Computed values

Y3Fe2Au (P4/mmm) was studied in LDA (remark: doubtful: it includes the strain energy of another functional's geometry), where its E_form equals -0.15 eV per atom.
Pt2Ag (I4/mmm) was studied in RPA@PBEsol (remark: doubtful: it includes the strain energy of another functional's geometry), where its E_form equals 0.05 eV per atom.
Within HSE06, KCuF6 (R-3) is found to have an E_form of -1.33 eV per atom.
TiIrGa (P63/mmc) was studied in rSCAN, where its E_form equals -0.77 eV per atom.
Within r2SCAN, Ru4Ni3 (I4/mmm) is found to have an E_form of 0.15 eV per atom.
NbPt2Co (P4/mmm) was studied in PBEsol, where its E_form equals -0.50 eV per atom.
Within PBEsol, MnHgCl2 (C2/m) is found to have an E_form of -0.70 eV per atom.
Within r2SCAN, AgZn5 (P-62m) is found to have an E_form of -0.03 eV per atom.
Within PBEsol, La4Ge2SSe (Imma) (Imma order with 46% unlike pairs) is found to have an E_form of -1.47 eV per atom.
MgSc3Ni2 (P4/mmm) was studied in HSE06 (remark: doubtful: it includes the strain energy of another functional's geometry), where its E_form equals -0.38 eV per atom.
Pb4Nb2O9 (P6_3/m) was studied in LDA (remark: doubtful: it includes the strain energy of another functional's geometry), where its E_form equals -2.08 eV per atom.
CoNiV2Sb4 (P-31m) was studied in r2SCAN, where its E_form equals -0.03 eV per atom.
Within PBEsol, SrInSn4 (Immm) is found to have an E_form of -0.32 eV per atom.
Within r2SCAN, CeIrAl4Sn2 (P4/mmm) is found to have an E_form of -0.55 eV per atom.
KCdBiBr6 (P312) was studied in WC, where its E_form equals -1.31 eV per atom.
MgV3Fe8 (R3m) was studied in BEEF-vdW (remark: doubtful: it includes the strain energy of another functional's geometry), where its E_form equals 0.01 eV per atom.